Computed values

Al on the Si site adjacent to Al on the Si site in 4H-SiC (4H polytype, charge -1, spin 1/2, on the hexagonal site of Si and the hexagonal site of Si, about Cs symmetry, nucleus: Si with 4 C at 1.83 to 1.90 Å, 1.83 Å from the atom with the most spin, mean of 2 alike) was studied in HSE06 (remark: the isotropic part lacks core polarization), where its isotropic ²⁹Si hyperfine coupling a equals 19.7 MHz and its axial ²⁹Si hyperfine coupling b (A∥ = a + 2b) equals -0.21 MHz.